Simulation summary

Within PBEsol, a (001)-oriented surface of wolframite InTaO<sub>4</sub> (5.2 Å thick layer) is found to have a mean distance to the nearest neighbour of 1.909 Å, a distance between the film's outermost nuclei of 4.288 Å and a shortest distance between two atoms of 1.822 Å. Within HSE06, a (11-20)-oriented surface of MgZn<sub>2</sub>P<sub>2</sub> (P-3m1) (5.9 Å thick layer) is found to have a mean distance to the nearest neighbour of 2.446 Å, a distance between the film's outermost nuclei of 4.275 Å and a shortest distance between two atoms of 2.388 Å. A (101)-oriented surface of Rh<sub>2</sub>Pt<sub>3</sub> (I4/mmm) (8.1 Å thick layer) was studied in r2SCAN, where its mean distance to the nearest neighbour equals 2.639 Å, its distance between the film's outermost nuclei equals 7.231 Å and its shortest distance between two atoms equals 2.573 Å. Within HSE06, a (11-20)-oriented surface of CaMg<sub>2</sub>AsSb (P3m1) (6.7 Å thick layer) is found to have a mean distance to the nearest neighbour of 2.753 Å, a distance between the film's outermost nuclei of 5.040 Å and a shortest distance between two atoms of 2.604 Å. Within r2SCAN, a (100)-oriented surface of Sr<sub>2</sub>CuO<sub>2</sub>ClBr (I4mm) (3.9 Å thick layer) is found to have a mean distance to the nearest neighbour of 2.327 Å, a distance between the film's outermost nuclei of 5.424 Å and a shortest distance between two atoms of 1.954 Å. Within r2SCAN, a (110)-oriented surface of RhZnSn (F-43m) (6.4 Å thick layer) is found to have a mean distance to the nearest neighbour of 2.581 Å, a distance between the film's outermost nuclei of 4.301 Å and a shortest distance between two atoms of 2.553 Å. A (110)-oriented surface of PtPd<sub>4</sub> (I4/m) (13.0 Å thick layer) was studied in r2SCAN, where its mean distance to the nearest neighbour equals 2.709 Å, its distance between the film's outermost nuclei equals 11.98 Å and its shortest distance between two atoms equals 2.662 Å. Within PBEsol, the (100) surface of Ti3Co (Imm2) (7.1 Å film) is found to have a mean distance to the nearest neighbour of 2.363 Å, a distance between the film's outermost nuclei of 5.643 Å and a shortest distance between two atoms of 2.266 Å.